Computed values

| formula | case | functional | remark | log10(sr) at 300 °C, with sr the reactive sticking coefficient without blocking by the layer |
|---|---|---|---|---|
| reaction Ru(chd)(CO)3* → Ru(CO)3* + chd* on Ru(10-15) precovered with 5.9 NH per nm² | 1.69 nm² cell, chd: 1,3-cyclohexadiene | harmonic transition-state theory on r²SCAN+rVV10//rev-vdW-DF2 | the same calculation in rev-vdW-DF2 missed its lab check on clean surfaces' barriers; the layer rearranges into a higher form than its reference, and a lower one may exist; the search may have missed a lower arrangement of the layer; DFT didn't follow the whole path; may be too fast, as any rise to the separated fragments isn't counted | 0.0 |
| BH₃* → BH₂* + H* on Mo(110) already carrying 4.5 × 10¹⁴ N(CH₃)₂/cm² | lateral cell area: 1.12 nm² | harmonic transition-state theory on optB88-vdW//rev-vdW-DF2 | the same calculation in rev-vdW-DF2 missed its lab check on clean surfaces' barriers; the layer rearranges into a higher form than its reference, and a lower one may exist; any barrier to entering the layer is left out | 0.0 |